DFT results

formula  symmetry  system  method  remark  result  measured
V$_{2}$O$_{5}$  Pnma  -  G0W0 from r2SCAN  -  computed E$_{g}$^dir (G0W0+SOC) 3.84 eV; computed offset of the smallest direct gap above the band gap in G0W0 with SOC 0.14 eV  -
Cu$_{2}$HgGeTe$_{2}$Se$_{2}$  C2  -  Boltzmann equation in the hybrid HSE06  k-mesh untested  max/min LTC anisotropy at room temperature (DFT-HSE06 + BTE) 1.27; lowest directional lattice thermal conductivity at room temperature from the Boltzmann transport equation with HSE06 1.57 W/(m·K); average lattice thermal conductivity at room temperature (HSE06) 1.84 W/(m·K)  -
AgAuZn2  Fm-3m  -  DFT (r2SCAN)  -  density 11.66 g/cm3; E$_{compound}$ − E$_{competing}$ phases -5 meV per atom; E$_{coh}$ per atom 2.47 eV atom⁻¹; total DOS at the Fermi energy 0.23 per eV per atom  -
β-AgAlO$_{2}$(210) slab  -  -  DFT (r2SCAN)  -  γ$_{surf}$ 1.30 J/m2  -
bcc Tl  -  nonmagnetic calculation  DFT (r2SCAN)  -  density 11.31 g/cm3; E$_{coh}$ per atom 2.08 eV atom⁻¹; total DOS at the Fermi energy 0.447 per eV per atom  Tl (hcp, P63/mmc): cohesive energy = 182 kJ/mol, or 1.89 eV per atom (atomisation energy); Tl (β, bcc, Im-3m): density = 11.75 g/cm³ (high-temperature phase, actual measurement temperature unclear)
tetragonal UAlGe2  P4/mmm, no. 123  -  r2SCAN, with independent particles  -  k$_{film}$(248 nm) 2.69; optical constant n of the film at a wavelength of 248 nm 2.13  -
FeTiTe  F-43m  temperature: 300  Boltzmann equation in the hybrid HSE06  -  direction-averaged lattice thermal conductivity κ$_{lat}$ at room temperature from the HSE06 phonon BTE 27.51 W/(m·K); lowest directional lattice thermal conductivity at room temperature from the Boltzmann transport equation with HSE06 27.51 W/(m·K); max/min LTC anisotropy at room temperature (DFT-HSE06 + BTE) 1.00; mean relative phonon linewidth at room temperature (BTE, HSE06) 0.41 %; off-diagonal share of the lattice thermal conductivity at room temperature in an HSE06 BTE calculation 0.49 %  -
Cu$_{2}$MgIn$_{2}$S$_{5}$  Cm  -  r2SCAN with the gap of HSE06, with independent particles  -  k$_{film}$(248 nm) 0.78; optical constant n of the film at a wavelength of 248 nm 2.77  -
Lu$_{5}$Ni$_{2}$Sb  I4/mcm  -  DFT (r2SCAN)  -  E$_{form}$ -0.56 eV atom⁻¹  -
ThRu$_{2}$Si$_{2}$  I4/mmm  -  rev-vdW-DF2  -  density 9.45 g/cm3; E$_{compound}$ − E$_{competing}$ phases -142 meV per atom; total DOS at the Fermi energy 0.50 per eV per atom  -
ThNbSi$_{3}$  P6$_{3}$/mmc  -  r2SCAN with the coupling to phonons  -  electronic specific heat coefficient γ calculated with r2SCAN 4.58 mJ/(mol K²)  -
ScZr$_{4}$N$_{4}$(110) slab  I4/m  -  DFT (r2SCAN)  -  vacuum work function 2.65 eV  -
Ni3(AsO4)2  Cmce  temperature: 300, grain: 50  DFT-PBEsol  -  τ$_{4ph}$⁻¹/τ$_{tot}$⁻¹ of heat-carrying modes (300 K, BTE, PBEsol) 3.0 %; thermal-conductivity-weighted median phonon mean free path Λ$_{50}$ at room temperature (Boltzmann transport, PBEsol) 81.7 nm  -
BaTiSi$_{3}$O$_{9}$  P$\bar{6}$c2  -  r2SCAN, static, by perturbation theory  -  static SHG d$_{max}$ (parallel polarizations) 0.92 pm/V; static Kurtz–Perry effective NLO coefficient d$_{KP}$ 0.63 pm/V  -
HgZn$_{2}$Se$_{3}$  Cc  -  DFT (r2SCAN)  -  density 6.35 g/cm3; E$_{compound}$ − E$_{competing}$ phases 11 meV per atom; E$_{coh}$ per atom 2.48 eV atom⁻¹  -
calcite-type FeBO$_{3}$  -  -  hybrid DFT (HSE06)  without LO-TO splitting  highest-frequency Γ mode without LO–TO splitting 1248 1/cm  -